Calculated properties

crystal & symmetry & method & result \\
\hline
Ti₂Pd₂Pt & Cmcm & r2SCAN & Vzz at the Pt nucleus -8.63 ×10²¹ V/m²; (Vxx − Vyy)/Vzz at the Pt site 0.84 \\
LiSr3OsO6 & R-3c & r2SCAN & Vzz at the Os nucleus -3.08 ×10²¹ V/m²; (Vxx − Vyy)/Vzz at the Os site 0.00; abs(CQ) for Os 64.0 MHz; maximum osmium nuclear quadrupole resonance (NQR) frequency 32.0 MHz \\